{"formula": "ferroelectric o-phase (Pca21) ZrO2 (111) layer between two grounded Ru (0001) contacts", "case": "8 cation planes thick, hcp Ru strained to fit the film, abrupt single-domain model, polarization counted from cubic fluorite, planes counted from the interface that the polarization points away from", "xc": "r2SCAN+rVV10", "remark": "not checked against measurements", "LDOS at EF (cation plane 1) [per eV per cation]": 0.088, "LDOS at EF (cation plane 2) [per eV per cation]": 0.0047, "LDOS at EF (cation plane 3) [per eV per cation]": 0.00025, "LDOS at EF (cation plane 4) [per eV per cation]": 1.7e-05, "LDOS at EF (cation plane 5) [per eV per cation]": 1.6e-05, "LDOS at EF (cation plane 6) [per eV per cation]": 0.00031}
{"formula": "ferroelectric o-phase (Pca21) ZrO2 (001) layer between two grounded Ti-terminated TiN (111) contacts", "case": "8 cation planes thick, rock-salt TiN strained to fit the film, abrupt single-domain model, polarization counted from cubic fluorite, with 1/2 N added for each outermost cation at its top interface, polarized away from the top interface, planes counted from the interface that the polarization points away from", "xc": "r2SCAN+rVV10", "remark": "not checked against measurements", "LDOS at EF (cation plane 1) [per eV per cation]": 0.066, "LDOS at EF (cation plane 2) [per eV per cation]": 0.0059, "LDOS at EF (cation plane 3) [per eV per cation]": 0.00072, "LDOS at EF (cation plane 4) [per eV per cation]": 0.00073, "LDOS at EF (cation plane 5) [per eV per cation]": 0.0037, "LDOS at EF (cation plane 6) [per eV per cation]": 0.042}
{"formula": "ferroelectric t-BaTiO3(001) (P4mm) between (001)-oriented platinum plates with no voltage across them", "case": "17 cation planes thick, ending in TiO2, fcc Pt strained to fit the film, abrupt single-domain model, with Hf in place of all the outermost cations at its top interface, polarized toward the top interface, reached by spontaneous reversal from the opposite polarity, planes counted from the interface that the polarization points away from", "xc": "r2SCAN+rVV10", "remark": "not checked against measurements", "LDOS at EF (cation plane 1) [per eV per cation]": 0.12, "LDOS at EF (cation plane 2) [per eV per cation]": 0.0083, "LDOS at EF (cation plane 3) [per eV per cation]": 0.0079, "LDOS at EF (cation plane 4) [per eV per cation]": 0.00018, "LDOS at EF (cation plane 5) [per eV per cation]": 0.00033, "LDOS at EF (cation plane 6) [per eV per cation]": 4.9e-06}
{"formula": "wurtzite AlN(0001) thin-film capacitor with its top and bottom Nb(111) electrodes shorted together", "case": "8 cation planes thick, bcc Nb strained to fit the film, abrupt single-domain model, planes counted from the interface that the polarization points away from", "xc": "r2SCAN+rVV10", "remark": "not checked against measurements; an electrode reconstructed", "LDOS at EF (cation plane 1) [per eV per cation]": 0.0071, "LDOS at EF (cation plane 2) [per eV per cation]": 0.00077, "LDOS at EF (cation plane 3) [per eV per cation]": 8.1e-05, "LDOS at EF (cation plane 4) [per eV per cation]": 1.6e-05, "LDOS at EF (cation plane 5) [per eV per cation]": 6.3e-05, "LDOS at EF (cation plane 6) [per eV per cation]": 0.00037}
{"formula": "ferroelectric o-phase (Pca21) HfO2 (001) layer between two grounded Ti-terminated TiN (111) contacts", "case": "8 cation planes thick, rock-salt TiN strained to fit the film, abrupt single-domain model, polarization counted from cubic fluorite, with 1 O removed for each outermost cation at its top interface, polarized away from the top interface, planes counted from the interface that the polarization points away from", "xc": "r2SCAN+rVV10", "remark": "not checked against measurements", "LDOS at EF (cation plane 1) [per eV per cation]": 0.53, "LDOS at EF (cation plane 2) [per eV per cation]": 0.022, "LDOS at EF (cation plane 3) [per eV per cation]": 0.0022, "LDOS at EF (cation plane 4) [per eV per cation]": 0.00017, "LDOS at EF (cation plane 5) [per eV per cation]": 0.00013, "LDOS at EF (cation plane 6) [per eV per cation]": 0.0015}